Computed values

formula	symmetry	theory	net moment [μB per atom]
Ba3Ni2SeO9	#156	r2SCAN+U	0.00